Computed values

orthorhombic Nb₃TeSe in #63
functional: rev-vdW-DF2
volume: 21.2 Å³/atom

monoclinic Pb₃MoO₆ in #12, (001) plane strained biaxially by -3%
functional: DFT (PBEsol)
mean electron effective mass: 0.61 m_e

tetragonal Pt₅GaAs in #123
functional: TPSS
formation energy: -0.34 eV/atom

trigonal BaZn₇O₈ in #156
functional: hybrid DFT (HSE06)
mean electron effective mass: 0.26 m_e

Cs2SnCl2At2 in I4/mmm, at 0.5 GPa
functional: DFT (r2SCAN)
volume: 42.8 Å³/atom

monoclinic Zn₄SiGe₃O₁₂ in #8
functional: hybrid DFT (HSE06)
lattice constant a: 14.03 Å
lattice constant b: 5.642 Å
lattice constant c: 10.19 Å
density: 4.183 g/cm³
mean distance to the nearest neighbour: 1.752 Å
β of the conventional cell: 136.5 °

Ba2YAgO4 in P4/mmm, at 10 GPa
functional: DFT-LDA
volume: 17.4 Å³/atom

TiCoCu in P4/nmm
functional: MACE-MPA-0 (machine-learned potential)
lowest optical phonon at the zone centre (negative if imaginary): 92.44 cm⁻¹